Computed values

At the r²SCAN level, Ca2V3S5 [P42/m, no. 84] shows an energy of formation of -1.64 eV/atom.
At the HSE level, NbSiBr7Cl [C2/m, no. 12] shows a calculated least direct gap of 2.01 eV.